Computed values

crystal, case, method, remark, result
M-phase (P21/c) Hf₀.₅Zr₀.₅O₂ (101) film with 8 layers of metal ions and vacuum on both sides, "Hf/Zr alternating plane by plane, after adsorption of 3 H₂O per side per 41 Å² cell", r²SCAN+rVV10, not checked against measurements; sensitive to the arrangement of H, "absolute vacuum-level difference between the two surfaces 0.01 eV; IE shift vs. bare film (from bulk Ev, avg. of both faces) -0.12 eV"
M-phase (P21/c) HfO₂ (1̄01) film with 8 layers of metal ions and vacuum on both sides, "35 Å² surface cell, 5 H₂O added to each of the top and bottom faces", r²SCAN+rVV10, not checked against measurements; some molecules are loosely bound and turn easily; sensitive to the arrangement of H, absolute vacuum-level difference between the two surfaces 0.00 eV